Computed values

Crystal, Space group, Case, Theory, Remark, Result
BeHgS2, Pna2_1, substitutional Co on the Hg site, r2SCAN with HSE06 band edges, further charges may be stable, emission width at 300 K (electron capture at charge +1) 0.28 eV
InAgTeSe(110) surface, Cc, "Se termination above In, Se and In, from the bulk band edges", DFT-HSE06, -, ionization potential 5.8 eV
GaSr3N3, P6_3/m, H in an interstitial position, DFT-HSE06, -, transition level above valence band (+1/0) 1.41 eV; transition level below conduction band (+1/0) 0.02 eV
Ti8N5, P-4m2, "(101) surface, ending in half a plane of Ti over Ti2N2 and, on the other side, ending in half a plane of Ti over Ti2N", DFT-r2SCAN, -, mean surface energy 2.47 J/m²; mean tensile surface stress averaged over directions 1.8 N/m
Mg2Ti3O8, P63mc, "interstitial Ti, in the growth that favours it most", r2SCAN with HSE06 band edges, further charges may be stable, formation energy with Fermi level in mid gap -6.26 eV
spinel Cu2GeO4, I41/amd, "(112) surface, ending in half a plane of O over half a plane of Cu, half a plane of O and O, from the bulk band edges", DFT-r2SCAN, -, ionization potential 6.9 eV
Ru2Lu5O12(11-2) surface, C2/m, O termination above RuO4, DFT-r2SCAN, -, calculated gap at face 0.18 eV
sinoite (Si2N2O), -, substitutional F on the O site adjacent to H in an interstitial position, DFT-r2SCAN, -, metastable transition level above valence band (+2/+1) 2.30 eV; metastable transition level above valence band (-1/-2) 3.78 eV